* clean (100)-oriented TiN surface, reaction Mo(CO)6 → Mo(CO)5* + CO* at a full inhibitor layer of trimethoxy(phenyl)silane (bound by SiPh(OMe)3 → SiC8H11O2* + CH3O*; 1.1 per nm²), at a gas pressure of 10 Pa, in a 1.78 nm² simulation cell: transition-state theory on rev-vdW-DF2//r²SCAN+rVV10 (remark: not checked against measurements; from a constrained structure, not a true saddle; the product can fall back, so it assumes a further step that takes 1 s; with estimated vibrations) common logarithm of the net per-site reaction rate in s⁻¹ at 150 °C, competition from other reactions ignored 0.9, common logarithm of the net per-site reaction rate in s⁻¹ at 250 °C, competition from other reactions ignored -2.3, common logarithm of the net per-site reaction rate in s⁻¹ at 350 °C, competition from other reactions ignored -4.5
* aminated m-HfO₂(001) (3.8 μ-NH₂ and 3.8 μ-OH per nm²), reaction MoF6 → MoF5* + F*, at a gas pressure of 10 Pa, in a 1.06 nm² simulation cell: transition-state theory on r²SCAN+rVV10 (remark: this method missed its lab check on sticking probabilities; includes a surface proton's move; other bonds change too; the product can fall back, so it assumes a further step that takes 1 s; the slab has a lower form) common logarithm of the net per-site reaction rate in s⁻¹ at 150 °C, competition from other reactions ignored 4.2, common logarithm of the net per-site reaction rate in s⁻¹ at 250 °C, competition from other reactions ignored 4.2, common logarithm of the net per-site reaction rate in s⁻¹ at 350 °C, competition from other reactions ignored 3.6, common logarithm of the net per-site reaction rate in s⁻¹ at 450 °C, competition from other reactions ignored 1.5
* bare W(110) slab, reaction [C4H11O3Si]H* + Hf(NMe2)4 → [C4H11O3Si]Hf(NMe2)3* + HNMe2 (Hf(NMe2)4 = tetrakis(dimethylamido)hafnium) at a full inhibitor layer of butyltrihydroxysilane (bound by Si(nBu)(OH)3 → SiC4H11O3* + ½ H2; 5.4 per nm²), at a gas pressure of 10 Pa, in a 1.48 nm² simulation cell: transition-state theory on optB88-vdW//r²SCAN+rVV10 (remark: not checked against measurements; from a constrained structure, not a true saddle; the final products' energy is unknown; with estimated vibrations) common logarithm of the net per-site reaction rate in s⁻¹ at 150 °C, competition from other reactions ignored -42.3, common logarithm of the net per-site reaction rate in s⁻¹ at 250 °C, competition from other reactions ignored -35.5, common logarithm of the net per-site reaction rate in s⁻¹ at 350 °C, competition from other reactions ignored -30.9
* bare Ru(0001) slab, reaction Hf(NMe2)4 → C8H23HfN4* + H* (by C-H scission; Hf(NMe2)4 = tetrakis(dimethylamido)hafnium) at a full inhibitor layer of octylphosphonic acid (bound by OctPO3H2 → PC8H18O3* + ½ H2; 5.7 per nm²), less one molecule per cell,, at a gas pressure of 10 Pa, in a 1.57 nm² simulation cell: transition-state theory on r²SCAN+rVV10 (remark: not checked against measurements; from a constrained structure, not a true saddle; the final products' energy is unknown; the reference layer relaxed to a lower form; with estimated vibrations) common logarithm of the net per-site reaction rate in s⁻¹ at 150 °C, competition from other reactions ignored -71.2, common logarithm of the net per-site reaction rate in s⁻¹ at 250 °C, competition from other reactions ignored -58.9, common logarithm of the net per-site reaction rate in s⁻¹ at 350 °C, competition from other reactions ignored -50.5
* amorphous Al2O3 with 7.2 OH per nm², reaction SiMe2Cl2 → SiMe2Cl* + Cl* (with one of the surface's OH pulled off it and onto the Si in the product's settled form, so that the unit has no bond to the surface; SiMe2Cl2 = dichlorodimethylsilane), 1.11 nm² cell, gas at 10 Pa: transition-state theory on r²SCAN+rVV10 (remark: this method missed its lab check on sticking probabilities; a lower path may exist; a product has no bond to the surface, and might desorb; one patch of a glass that a learned potential made; the product can fall back, so it assumes a further step that takes 1 s; the slab has a lower form; with estimated vibrations) common logarithm of the net per-site reaction rate in s⁻¹ at 150 °C, competition from other reactions ignored -5.0, common logarithm of the net per-site reaction rate in s⁻¹ at 250 °C, competition from other reactions ignored -4.2, common logarithm of the net per-site reaction rate in s⁻¹ at 350 °C, competition from other reactions ignored -3.6, common logarithm of the net per-site reaction rate in s⁻¹ at 450 °C, competition from other reactions ignored -4.0
* CpCo(CO)2-exposed amorphous SiO₂ (4.1 OH·nm⁻²) carrying O-Co(CO)₂* from reaction with O-H*, with CpH released, reaction Co(CO)2* + H2 → CoH(CO)2* + H* (with that H on an atom that held the fragment), at a gas pressure of 10 Pa, in a 1.45 nm² simulation cell: transition-state theory on rev-vdW-DF2//r²SCAN+rVV10 (remark: not checked against measurements; a higher saddle may lie on the way; a lower path may exist; one patch of a glass that a learned potential made; other bonds change too; the precursor's own reaction is doubtful; the product can fall back, so it assumes a further step that takes 1 s; the slab has a lower form; with estimated vibrations) common logarithm of the net per-site reaction rate in s⁻¹ at 150 °C, competition from other reactions ignored -13.6, common logarithm of the net per-site reaction rate in s⁻¹ at 250 °C, competition from other reactions ignored -12.9, common logarithm of the net per-site reaction rate in s⁻¹ at 350 °C, competition from other reactions ignored -12.5, common logarithm of the net per-site reaction rate in s⁻¹ at 450 °C, competition from other reactions ignored -12.2
* bare Cu(111) slab, reaction AlMe2(OiPr) → C5H12AlO* + H* (by C-H scission; AlMe2(OiPr) = isopropoxodimethylaluminium) at a full inhibitor layer of acetylacetone (enol) (bound by Hacac → C5H7O2* + ½ H2; 2.7 per nm²), at a gas pressure of 10 Pa, in a 1.48 nm² simulation cell: transition-state theory on optB88-vdW//r²SCAN+rVV10 (remark: not checked against measurements; the inhibitors move aside, over an unknown barrier; with estimated vibrations) common logarithm of the net per-site reaction rate in s⁻¹ at 150 °C, competition from other reactions ignored -12.1
* Si0.5Ge0.5(100)-(2×1), with one H on each dimer atom, reaction Si-H* + HfCp(NMe2)3 → Si-NMe2* + HfH(C5H5)(NMe2)2 (HfCp(NMe2)3 = (cyclopentadienyl)tris(dimethylamido)hafnium), 1.22 nm² cell, gas at 10 Pa: transition-state theory on rev-vdW-DF2//r²SCAN+rVV10 (remark: this method missed its lab check on sticking probabilities; one random arrangement of the alloy; with estimated vibrations) common logarithm of the net per-site reaction rate in s⁻¹ at 150 °C, competition from other reactions ignored -7.4, common logarithm of the net per-site reaction rate in s⁻¹ at 250 °C, competition from other reactions ignored -6.5, common logarithm of the net per-site reaction rate in s⁻¹ at 350 °C, competition from other reactions ignored -5.8, common logarithm of the net per-site reaction rate in s⁻¹ at 450 °C, competition from other reactions ignored -5.3
* clean (001) surface of C54-TiSi₂, reaction Hf(MeCp)2Me(OMe) → Hf(MeCp)2(OMe)* + Me* (Hf(MeCp)2Me(OMe) = methoxo(methyl)bis(methylcyclopentadienyl)hafnium), at a gas pressure of 10 Pa, in a 1.57 nm² simulation cell: transition-state theory on optB88-vdW//r²SCAN+rVV10 (remark: r2SCAN+rVV10 missed its lab check on sticking probabilities; a lower, reacted state exists; its electronic state is in doubt; other bonds change too; the product can fall back, so it assumes a further step that takes 1 s; the saddle may be that of another motion; the slab has a lower form; with estimated vibrations) common logarithm of the net per-site reaction rate in s⁻¹ at 150 °C, competition from other reactions ignored 4.1, common logarithm of the net per-site reaction rate in s⁻¹ at 250 °C, competition from other reactions ignored 4.1, common logarithm of the net per-site reaction rate in s⁻¹ at 350 °C, competition from other reactions ignored 3.9, common logarithm of the net per-site reaction rate in s⁻¹ at 450 °C, competition from other reactions ignored 1.7